Calculated properties

HF-mediated V–O bond scission in the V2O5 model cluster VO(OH)2-OVO(OH)2 in water, 3 further explicit waters, etchant at 1 mol/L, a path on which the metal first binds the new group by ωB97M-V/SMD//B3LYP-D4 (remark: this method missed its lab check; includes the metal's uptake of water; the metal may hold too few waters; forms with a further bridge, which can be much lower, were left out) => electronic energy of the pre-reaction complex with respect to the separated reactants -28.0 kJ mol⁻¹, ΔE_elec of Int1 (incoming non-aqua ligand coordinated to the metal, bond not yet cleaved) relative to infinitely separated reactants -69.0 kJ mol⁻¹, electronic energy of TS2 (H transfer) relative to the separated reactants -30.7 kJ mol⁻¹, Eel(INT2) − Eel(separated reactants) with the bond intact and a new non-H2O ligand on the metal -54.6 kJ mol⁻¹, electronic energy of TS3 (V-O bond cleavage) relative to the separated reactants -28.6 kJ mol⁻¹
aqueous acid (H3O⁺) hydrolysis of the Ge-H bond in GeH2(SiH3)-H as a cluster model of SiGe, 3 further explicit waters, etchant at 1 mol/L, direct path with no adduct by ωB97M-V/SMD//B3LYP-D4 (remark: this method missed its lab check) => electronic energy of the pre-reaction complex with respect to the separated reactants -19.9 kJ mol⁻¹, electronic energy of the transition state relative to the separated reactants, Ge-O forms, Ge-H breaks and 2 H transfers 95.2 kJ mol⁻¹, electronic energy of the product complex relative to the isolated reactants -2.5 kJ mol⁻¹